Simulation summary

Pt2TiAl (space group Fm-3m) by DFT (PBE) -> atomic volume 15.5 Å3/atom
SrMgP2O7 (space group C2/c) by r2SCAN+rVV10 -> net magnetic moment μ 0.00 μ_B/atom